At the r²SCAN+rVV10//rev-vdW-DF2 level, the dissociation of adsorbed CH3CH into adsorbed CH3 and CH on the Si-terminated CoSi2(111) surface (remark: not checked against measurements) shows a surface reaction energy ΔE, each adsorbate in its own cell of 0.49 eV.

According to optB88-vdW//r²SCAN+rVV10, the reaction Hf(NMe2)4 → Hf(NMe2)3* + NMe2* (Hf(NMe2)4 = tetrakis(dimethylamido)hafnium) at a full inhibitor layer of butyl(dimethylamino)dimethylsilane (bound by SiMe2(nBu)(NMe2) → SiC8H20N* + ½ H2; 2.0 per nm²), less one molecule per cell, on bare W(110) surface (1.48 nm² cell) (remark: not checked against measurements) has a ΔE_rxn (separated reactants → adsorbed products) of -1.51 eV.

According to HSE06-D3(BJ)//r²SCAN+rVV10 with a ωB97M-V cluster correction, the reaction Ge2H6(g) → GeH3* + GeH3* (dissociative adsorption; GeH3 goes to the Si atom and GeH3 to the Ge atom) at two bonded surface atoms (bare Si and bare Ge) on H/Si(110) surface, H-covered everywhere but the reaction site (1.25 nm² cell) (remark: not checked against measurements; other bonds change too; the product isn't quite the equation's) has an energy of the product relative to the separated reactants of -1.04 eV.

At the RPBE//rev-vdW-DF2 level, the reaction AlH2(acac)* → AlH2* + acac* on Al/Co-terminated CoAl(110) (acac: acetylacetonate) (remark: this method puts whole depositions too far uphill) shows a surface reaction energy ΔE, each adsorbate in its own cell of 2.04 eV.

At the rev-vdW-DF2//r²SCAN+rVV10 level, the reaction HfCp(NMe2)3 → C11H22HfN3* + H* (by C-H scission; HfCp(NMe2)3 = (cyclopentadienyl)tris(dimethylamido)hafnium) at a full inhibitor layer of 2,2,6,6-tetramethyl-3,5-heptanedione (enol) (bound by Hthd → C11H19O2* + ½ H2; 1.3 per nm²), less one molecule per cell, on bare Cu(111) surface (1.48 nm² cell) (remark: not checked against measurements; a product has no bond to the surface, and might desorb; the inhibitors move aside, over an unknown barrier) shows a ΔE_rxn (separated reactants → adsorbed products) of -0.71 eV.

According to r²SCAN+rVV10, the etch step H(g) → H (on its neighbour Ge), with the surface's Si-Ge parted (the first reaction of H• near the Si-Ge back bond of (*Ge)2(*SiH)SiH; Ge in place of two of the site's Si neighbours) on Si(100)-(2×1):H with one H on each dimer atom (1.18 nm² cell) (remark: not checked against measurements) has an E(product) − E(separated reactants) of -0.89 eV.

According to RPBE//rev-vdW-DF2, cyclo[C(CHCH)CHCHCHCHCH]* → cyclo[C(CHCH)CCHCHCHCH]* + H* on Ru(10-15) (remark: not checked against measurements) has a surface reaction energy ΔE, each adsorbate in its own cell of 0.21 eV.

At the optB88-vdW//r²SCAN+rVV10 level, the reaction MoCl5 → MoCl4* + Cl* at a full inhibitor layer of bis(dimethylamino)dimethylsilane (bound by SiMe2(NMe2)2 → SiC6H17N2* + ½ H2; 2.0 per nm²) on bare Mo(110) surface (1.54 nm² cell) (remark: not checked against measurements; other bonds change too; the inhibitors move aside, over an unknown barrier) shows a ΔE_rxn (separated reactants → adsorbed products) of -6.00 eV.

According to rev-vdW-DF2, the reaction Ta((CH3)3CN)(N(CH3)2)3(NH2)* → Ta((CH3)3CN)(N(CH3)2)3(NH)* + H* on N-terminated ε-TaN(10-11) (remark: this method puts whole depositions too far uphill) has a surface reaction energy ΔE, each adsorbate in its own cell of -1.18 eV.

According to r²SCAN+rVV10//rev-vdW-DF2, the dissociation of adsorbed Ti(NH3)Br4 into adsorbed Ti(NH2)Br4 and H on the N/Ti-terminated TiN(100) surface (remark: this method puts whole depositions too far uphill) has a surface reaction energy ΔE, each adsorbate in its own cell of 0.75 eV.

At the r²SCAN+rVV10 level, the reaction H* + H* → H2(g) (recombinative desorption) at neighbouring atoms of two dimers in one row (Si-H and C-H) on hydrogen-covered silicon (001) 2×1 surface (2.36 nm² cell) (remark: not checked against measurements) shows a net reaction energy to the desorbed, separated products of 2.74 eV, a reaction energy with products still adsorbed of 2.69 eV and a ΔE_des of the gaseous product of 0.05 eV.

At the HSE06-D3(BJ)//r²SCAN+rVV10 level, the reaction O-H* + MoO2Cl2 → O-MoO2Cl* + HCl on amorphous MoO3 with an OH density of 4.1 nm⁻², as a model of native Mo oxide (1.46 nm² cell) (remark: not checked against measurements; one patch of a glass that a learned potential made) shows an overall reaction energy, separated reactants to separated products of -0.19 eV.

At the optB88-vdW//rev-vdW-DF2 level, the reaction MoBr4* + H* → MoBr3* + HBr* on Si-terminated Mo3Si(110) (remark: this method puts whole depositions too far uphill) shows a surface reaction energy ΔE, each adsorbate in its own cell of 0.42 eV.

According to optB88-vdW//rev-vdW-DF2, O2* → 2 O* on CH2CHCH2-precovered Ir(111) (2.9 CH2CHCH2/nm²) (1.03 nm² cell) (remark: not checked against measurements) has a surface reaction energy ΔE, each adsorbate in its own cell of -2.32 eV.

At the rev-vdW-DF2//r²SCAN+rVV10 level, the reaction O-Zr(NMe2)3* → O-ZrH(NMe2)2* + MeN=CH2 (β-hydride elimination; following O-H* + Zr(NMe2)4 → O-Zr(NMe2)3* + HNMe2; the grafted Zr is bonded to one O and one OH of the surface) on α-cristobalite SiO2(101) with 4.9 single silanols per nm² (1.63 nm² cell) (remark: not checked against measurements) shows a net reaction energy to the desorbed, separated products of 2.27 eV, a reaction energy to the separated products at the best site found of 2.19 eV, a reaction energy with products still adsorbed of 1.33 eV and a ΔE_des of the gaseous product of 0.93 eV.

According to rev-vdW-DF2 on r²SCAN+rVV10 geometries, the reaction P-O + HF → P-F + H-O of one molecule with one P-O bond in borophosphosilicate glass with three B and two P to 14 Si (modelled as Si28B6P4O75) (mean over 3 typical bonds) (remark: the same calculation in r2SCAN+rVV10 missed its lab check on reaction energies; the glass is a bond-switching model) has a ΔE_r with respect to the isolated gas molecule and the empty glass host (exothermic if < 0) of 0.06 eV.